At the B3LYP-D4/C-PCM level, the intermediate in the aqueous cleavage of the Si-H bond of Si(OSiH3)(SiH3)2-H (a cluster model of silicon's native oxide) by water (3 further explicit waters, in pure water, associative path; at this point: adduct) shows an interatomic distance r(Si-H) for the bond to the departing group of 1.484 Å. At the r2SCAN+rVV10//rev-vdW-DF2 level, W(C2H5)Cl4 adsorbed on the W (110) facet (remark: the same calculation in rev-vdW-DF2 missed its lab check; some starts fell apart, so it may be short-lived) shows a formation energy relative to W(s), CH4(g), HCl(g) and H2(g) of -4.57 eV. According to r2SCAN + Landauer transport, Co at the Σ5 (210)[001] symmetric tilt grain boundary in fcc Cu (substituting for Cu, 1.17 solute atoms per nm²) (remark: this method missed its lab check on pure metals' clean boundaries; the solute hardly binds there; the solute's site lies off the boundary plane; the functionals differ widely on the added resistance; what a magnetic solute adds depends strongly on the functional; may not be converged) has an excess specific resistance relative to the clean boundary of 0.019 fΩ m², a specific resistance (resistance × area) of 0.161 fΩ m², a mean electron reflectance of 15.7 % and a Landauer conductance per unit cross-sectional area of 0.9750 ×10¹⁵ S/m². At the PBEsol level, a random distribution of Si on the Ni sublattice of NiSi (nickel silicide) (Pnma) (3.1 defects per 100 lattice sites, i.e. 6% of the Ni sublattice) (remark: a cell changed shape, which a film might not allow) shows a smallest nearest-neighbour separation between nickel atoms of 2.45 Å, a smallest separation between any nickel atom and its nearest silicon neighbour of 2.20 Å and a smallest nearest-neighbour separation between silicon atoms of 2.32 Å. According to r2SCAN ΔSCF on r2SCAN+rVV10 geometries, a C atom (in C3H7ClSi; bonded to 2 H, C and Si) of the adsorbed product of the step O-H* + O-Si(nPr)Cl2* → (O)2Si(nPr)Cl* + HCl (earlier: Si(nPr)Cl3 binds at O-H and loses Cl as HCl) on amorphous SiO2 surface at a coverage of 4.1 OH per nm² (adsorbed at an areal density of 0.69/nm²) (remark: not checked against measurements; one small patch, and a learned potential made the glass; the surface is metastable, as it has a lower form; the product may have lower forms) has a core-level C 1s binding-energy shift (relative to C bonded to 2 H, C and Si in gaseous Si(nPr)Cl3) of -0.40 eV, an initial-state part of the C 1s shift (relative to C bonded to 2 H, C and Si in gaseous Si(nPr)Cl3) of 0.05 eV and a final-state (screening) part of the C 1s shift (relative to C bonded to 2 H, C and Si in gaseous Si(nPr)Cl3) of -0.45 eV. At the r2SCAN+rVV10 level, polar orthorhombic (Pca21) ZrO2 with Lu on 6.25% of the cation sites and compensating vacancies on 1.56% of the O sites ((001) film, in-plane biaxial strain +2%, a single quasi-random Zr30Lu2O63 configuration) (remark: not checked against measurements) shows an a-axis length of 5.380 Å, a unit-cell parameter b of 5.172 Å and a c of 5.046 Å. According to ωB97X-D3(BJ), gaseous SiH(SH)⁺ (doublet, cation of: hydrido(sulfanyl)silicon) has a zero point energy (ZPE) of 0.461 eV. At the r2SCAN+rVV10 level, Al at the Ge position in Ge4Se3S (P-1) (ordered alloy, host site 2i (neighbors: 1 × S, 2 × Se, ⟨d⟩ = 2.53 Å)) shows a d_NN(Al–S) at q = +1 of 2.27 Å, an Al dopant offset from the lattice site at q = +1 of 0.71 Å, a d_NN(Al–S) at q = -1 of 2.39 Å and an Al dopant offset from the lattice site at q = -1 of 0.16 Å. At the r2SCAN+rVV10 level, EtCOOH adsorbed on Si0.5Ge0.5(100)-(2×1), with one H on each dimer atom (associative (non-dissociative) adsorption at 0.82 nm⁻²) (remark: one random arrangement of the alloy; at best metastable, as a reacted form is lower in r2SCAN+rVV10) shows a slab deformation energy of 0.06 eV, an adsorbate strain energy (distortion/interaction analysis) of 0.01 eV, a ΔE_int of the deformed adsorbate and slab of -0.45 eV and a dispersion component of the adsorption energy from the nonlocal correlation functional of -0.30 eV. At the CCSD(T)//ωB97X-D3(BJ) level, the dissociation of VO2Cl into VOCl and O in the gas phase (remark: not checked against measurements; some of this molecule's thresholds have a large triples correction) shows a ΔE_diss(0 K) of 5.81 eV. According to r2SCAN+rVV10, HNMe2 adsorbed on bare bixbyite Y2O3(111) (coverage 0.52 per nm², intact) has an electronic adsorption energy ΔE_ads, exothermic negative of -1.25 eV. According to HSE06, a Ge dangling bond (backed by two Si and one Ge) with added H near the interface of SiO2 on relaxed Si0.25Ge0.75(001) (in the Si0.25Ge0.75, 1.4 Å away from interface 1) (remark: one site in one model; a lower structure may be missing; this method missed its lab check) has a detachment energy of hydrogen as a free atom, with the charge state staying at 0 of 3.06 eV, a binding energy relative to an isolated H atom (positive if bound) with the Fermi level at the valence band maximum of Si0.25Ge0.75 of 3.06 eV, a hydrogen binding energy referenced to the isolated atom (Fermi energy at the center of the Si0.25Ge0.75 bandgap, positive if favorable) of 3.06 eV and a H binding energy relative to the gas-phase atom (positive when bound, electron chemical potential at the Si0.25Ge0.75 CBM) of 2.74 eV. At the a collision-limit estimate on CCSD(T)//PBE0-D3(BJ) with Lindemann falloff level, the gas-phase reaction SiH3F → SiH2F + H (remark: not checked against measurements) shows a log10 of the upper-bound first-order rate constant (s⁻¹) at 300 °C under 100 Pa of N2 of -21.8. At the rev-vdW-DF2 level, conversion of the ring substituent C(CH)(CH3) to C(C)(CH3) in adsorbed cyclo[C(C(CH)(CH3))CCHC(CH3)(O)CHCH] by O*, with formation of OH*, on Ru(10-11) (remark: not checked against measurements) shows a reaction energy with each species adsorbed separately of 0.40 eV. At the ωB97X-D3(BJ) level, an intermediate in the gas-phase ligand-exchange reaction MoO2I2 + AlCl3 → MoO2ClI + AlCl2I (singlet, with both the reactant and the product bonds) shows a r(Al–I) for the bond made in the reaction of 2.60 Å and an Al-I MBO (bond formed on reaction) of 0.64. At the PBEsol ΔSCF on r2SCAN+rVV10 geometries level, an N atom (in C6H14NSi; bonded to 2 C and Si) of reacted SiH3(NiPr2) (split into C6H14NSi (on Ir and O), 2 × H (on Ir) and OH (with O from the slab, with no bond to the surface)) on Ir(111), with a quarter layer of O in fcc hollows (2×2) (coverage 0.98 per nm²) (remark: its lab check passed, but had no case like this; other products may be lower) shows a N 1s binding energy (referenced to the Fermi level, calibrated to one measured line) of 397.55 eV. According to PBE0-D3(BJ) on r2SCAN+rVV10 geometries, the reaction Si-C + HCl → Si-Cl + H-C of one molecule with one Si-C bond in amorphous SiCN:H with a hydrogen content of 39 at.% (simulation cell Si36N22C28H54) (one representative site, d(Si–C) = 1.87 Å, attacked Si bound to 1 N + 3 C, leaving C to 2 H + 2 Si, ∠Si–C–X = 105°, 113°, 117°) (remark: the glass is a bond-switching model) has a computed Γ-point band gap of the cell before the molecule is introduced of 5.49 eV, a computed reactant-state energy gap of the cell at the Gamma point (molecule alongside) of 5.52 eV and a computed Γ-point band gap of the product supercell of 5.74 eV. At the r2SCAN-D4/SMD//B3LYP-D4 level, the aqueous cleavage of the Ge-Si bond of GeH(SiH3)(OH)-SiH3 (a cluster model of SiGe) by OH⁻ (3 further explicit waters, etchant at 1 mol/L, associative path) (remark: this method missed its lab check; the change with temperature is unreliable; ωB97M-V's barriers for Ge and SiGe are far above those from measured etch rates) shows a common logarithm of the transition-state theory (TST) rate per bond per second in 1 molar etchant at 80 °C of -0.8. According to r2SCAN, a Ga atom (bonded to 5 O; to 4 O without the defect; 2.49 Å from the defect) at interstitial H (charge +1; as a hydroxyl; nearest metals Ga at 2.4 Å, Ga at 2.5 Å, Ga at 2.5 Å, Ga at 2.7 Å and Ga at 2.8 Å) in amorphous form of Ga2O3 (remark: not checked against measurements; a learned potential made the glass; without the cell's charged background, about 0.2 eV higher per unit of positive charge; with the core hole its sign may differ) has an initial-state gallium 1s core-electron binding energy minus its mean value in the film without defects of -0.26 eV and a Ga 1s binding energy shift without final-state effects, relative to the same atom in the absence of the defect of -0.16 eV. According to harmonic transition-state theory on RPBE//rev-vdW-DF2, the reaction between adsorbed PtCl2(CO)2 and one hydrogen adatom yielding surface-bound PtCl(CO)2 and HCl on the Si-terminated (011) face of PtSi (axes chosen so that b < a < c) (remark: a pose with a barely broken bond is lower; further bonds break past the saddle) has a base-10 logarithm of the per-site forward rate constant in s⁻¹ at 200 °C and unit coverages of 6.4, a base-10 logarithm of the per-site forward rate constant in s⁻¹ at 300 °C and unit coverages of 7.6 and a base-10 logarithm of the per-site forward rate constant in s⁻¹ at 400 °C and unit coverages of 8.5. According to RPBE, V_O defect in the interface region of a-HfO2 on a-InGaZnO4 (1.5 Å into the amorphous HfO2 from interface 2, total charge 0, reaction: the O vacancy + H2 → 2 H on its cations) (remark: one path at one site in one model; not checked against measurements) has a TS energy referenced to the separated reactants, neutral site and gas-phase H2 of 1.64 eV and an E_FS relative to neutral site + H2(g) of 0.77 eV. At the LDA level, polar orthorhombic (Pca21) Hf0.5Zr0.5O2 with Sc on 6.25% of the cation sites and compensating vacancies on 1.56% of the O sites ((001) film at 0% biaxial strain, one quasi-random Hf15Zr15Sc2O63 cell, single domain, axis 1 the long one and 3 along the polarization as counted from fluorite) (remark: not checked against measurements) shows an elastic stiffness C44 of 84 GPa, an elastic stiffness C55 of 90 GPa and an elastic stiffness C66 of 125 GPa. According to HSE06, H-decorated O vacancy near the interface of amorphous SiO2 on amorphous InGaZnO4 (interface model 2) (within non-crystalline InGaZnO4, 2.3 Å from interface no. 1) (remark: one site in one model; not checked against measurements) has a detachment energy of hydrogen as a free atom, with the charge state staying at +1 of 3.21 eV. According to HSE06 on r2SCAN geometries, an O atom (of a hydroxyl; neighbours Ga at 1.90 Å (which has 4 O), Ga at 2.03 Å (5 O); H at 0.978 Å; 0.98 Å from the defect) at interstitial H (charge +1; as a hydroxyl; nearest metals Ga at 2.3 Å, Ga at 2.4 Å, In at 2.6 Å, Ga at 3.0 Å and Ga at 3.0 Å) in a-InGaZnO4 obtained at a quenching rate of 3 K ps⁻¹ (remark: such values missed their lab check; a learned potential made the glass) has a C_Q (e²qQ/h) of ¹⁷O of 5.59 MHz and an EFG tensor asymmetry of 0.68.